{"compound": "Sc2Au2InSn", "space_group": "P-4m2", "method": "DFT-r2SCAN", "bulk modulus B0 [GPa]": 96}
{"compound": "Nb7MoN12", "space_group": "Pm", "method": "DFT-r2SCAN", "bulk modulus B0 [GPa]": 325}
{"compound": "YTa7O19", "space_group": "P-6c2", "method": "DFT-r2SCAN", "bulk modulus B0 [GPa]": 201}
{"compound": "Sc2HfFe5Co", "space_group": "R-3m", "method": "DFT-r2SCAN", "bulk modulus B0 [GPa]": 134}
{"compound": "Ir6Pt2B8IBr2", "space_group": "P-1", "method": "DFT-r2SCAN", "bulk modulus B0 [GPa]": 44}
{"compound": "RhTi3V4S14", "space_group": "P3", "method": "DFT-r2SCAN", "bulk modulus B0 [GPa]": 58}
{"compound": "Cs2GaAlTe4", "space_group": "C2", "method": "r²SCAN+rVV10", "bulk modulus B0 [GPa]": 14}
{"compound": "ThGe", "space_group": "P63/mmc", "method": "DFT-r2SCAN", "bulk modulus B0 [GPa]": 89}
{"compound": "SiPoO4", "space_group": "I41/amd", "method": "DFT-r2SCAN", "bulk modulus B0 [GPa]": 179}
{"compound": "half-Heusler HfCoSb", "method": "DFT-r2SCAN", "bulk modulus B0 [GPa]": 153}
{"compound": "Sc5SbSe5", "space_group": "C2/m", "method": "DFT-r2SCAN", "bulk modulus B0 [GPa]": 69}
{"compound": "ordered AlSb0.5As0.5", "space_group": "P-4m2", "method": "r²SCAN+rVV10", "bulk modulus B0 [GPa]": 66}
{"compound": "Li2PrBO4", "space_group": "I-42m", "method": "DFT-r2SCAN", "bulk modulus B0 [GPa]": 157}
{"compound": "GaAsO3", "space_group": "P-1", "method": "r²SCAN+rVV10", "bulk modulus B0 [GPa]": 22}
{"compound": "K3BaTa2W2O12", "space_group": "Pn-3m", "method": "DFT-r2SCAN", "bulk modulus B0 [GPa]": 212}
{"compound": "AgTa4S8", "space_group": "P63/mmc", "method": "DFT-r2SCAN", "bulk modulus B0 [GPa]": 59}
{"compound": "Y5ZrN6", "space_group": "P63/mmc", "method": "DFT-r2SCAN", "bulk modulus B0 [GPa]": 182}
{"compound": "Na4Zr4In3N2", "space_group": "P3m1", "method": "r²SCAN+rVV10", "bulk modulus B0 [GPa]": 43}
{"compound": "ScHf8TiN12", "space_group": "C2/m", "method": "DFT-r2SCAN", "bulk modulus B0 [GPa]": 225}
{"compound": "Rb2Ba4Mn5TeO18", "space_group": "R-3m", "method": "r²SCAN+U", "bulk modulus B0 [GPa]": 104}
{"compound": "LaTiClF6", "space_group": "P63/mmc", "method": "DFT-r2SCAN", "bulk modulus B0 [GPa]": 81}
{"compound": "Mo13C10", "space_group": "Imm2", "method": "DFT-PBEsol", "bulk modulus B0 [GPa]": 345}
{"compound": "Ni5O8", "space_group": "P3121", "method": "r²SCAN+U", "bulk modulus B0 [GPa]": 161}
{"compound": "NaLi2Sc4W5Co2", "space_group": "P4/mmm", "method": "DFT-r2SCAN", "bulk modulus B0 [GPa]": 59}
{"compound": "CrIrAu", "space_group": "P4/nmm", "method": "DFT-r2SCAN", "bulk modulus B0 [GPa]": 179}
{"compound": "CsAlS2", "space_group": "C2/c", "method": "DFT-r2SCAN", "bulk modulus B0 [GPa]": 17}
{"compound": "Ti3Re2C4", "space_group": "R-3m", "method": "DFT-r2SCAN", "bulk modulus B0 [GPa]": 300}
{"compound": "Y2Zr11C12", "space_group": "P-3", "method": "DFT-r2SCAN", "bulk modulus B0 [GPa]": 193}
{"compound": "BaNiC2", "space_group": "P4/nmm", "method": "DFT-r2SCAN", "bulk modulus B0 [GPa]": 63}
{"compound": "Ti3Mn3AlSi2", "space_group": "P-62m", "method": "DFT-r2SCAN", "bulk modulus B0 [GPa]": 120}
{"compound": "Ce3Ru2ZnN", "space_group": "Fd-3m", "method": "DFT-PBEsol", "bulk modulus B0 [GPa]": 133}
{"compound": "Fe2Co3Si", "space_group": "P-3m1", "method": "DFT-r2SCAN", "bulk modulus B0 [GPa]": 213}